Computed values

According to r²SCAN, Ta solute atom in the Σ9 (114)/[1-10] symmetric tilt GB of face-centred cubic Cu (solute replacing Cu at the GB plane, 1.08 nm² of boundary per solute atom) (remark: this method missed its lab check) has a ΔE_seg (bulk Cu substitutional reference, negative = exothermic segregation) of -0.01 eV.